Calculated properties

| compound | system | functional | remark | core-level Zn 2p binding-energy shift (relative to its element's mean in the defect-free film) [eV] |
|---|---|---|---|---|
| underdense amorphous InGaZnO4 of density 5.53 g/cm³ | Zn atom (with a share of the trapped electrons; neighbours O at 1.97, 2.06 and 2.09 Å; nearest metal In at 2.58 Å; 2.43 Å from the defect) at interstitial H (charge -1; as a hydroxyl; nearest metals Zn at 2.4 Å, Zn at 2.5 Å, Zn at 2.7 Å, In at 3.2 Å and Ga at 3.3 Å) | HSE06 ΔSCF on r2SCAN geometries | not checked against measurements; a learned potential made the glass; it may ionize in a larger cell; metals trap two of the electrons, and in HSE06 such forms are almost never as stable as charge +1; includes a lasting rearrangement of the glass; without the cell's charged background, about 0.2 eV higher per unit of positive charge | -0.23 |